First-principles data

According to r2SCAN+rVV10 with independent particles and HSE06's gap, at long wavelengths, BeAl2SiN4 (No. 121) has a long-wave birefringence by independent particles of 0.002 and a long-wave refractive index by independent particles of 2.02. As measured, CuAlTe2 (I-42d) has a refractive index of 3.3 (chalcopyrite). According to r2SCAN+rVV10 with independent particles and HSE06's gap, at long wavelengths, copper aluminum ditelluride (CuAlTe2) (No. 122) has a long-wave birefringence by independent particles of 0.011 and a long-wave refractive index by independent particles of 2.83.